Compound; Space group; Case; Theory; Remark; Result
Au₂SbSn; P4/mmm, No. 123; +1.6% uniaxial strain along [110]; DFT (r2SCAN); -; "density of states within about 0.2 eV of the Fermi level 0.434 states/eV per atom; mean Fermi velocity 11.67 10⁵ m/s; energy relative to the unstrained cell 2.847 meV/atom; uniaxial stress, positive in tension 2.365 GPa"
Al₄CdSb₄Se; R3m, No. 160; -; hybrid DFT (HSE06); -; calculated band gap 1.56 eV
Mo₆Nb₂Ta; C2/m, No. 12; -3% uniaxial strain along [100]; PET-OMat-S (machine-learned potential); -; "energy relative to the unstrained cell 9.934 meV/atom; uniaxial stress, positive in tension -6.745 GPa"
Lu₂SiZn; P4/mmm, No. 123; -; PBEsol+SOC; doubtful; density of states within about 0.2 eV of the Fermi level 0.461 states/eV per atom